Calculated properties

Calculations on Nb2Mo2S3Se5 [Cm] with MS-B86bl (remark: doubtful: it includes the strain energy of another functional's geometry) yield an energy of formation of -0.76 eV per atom.

As measured, Ni3S2 (R32) has a formation enthalpy of -216.3 kJ/mol (heazlewoodite, 298.15 K). Calculations on Ni₃S₂ (trinickel disulfide) [No. 155] with PET-OMat-S (machine-learned potential) yield an energy of formation of -0.36 eV per atom.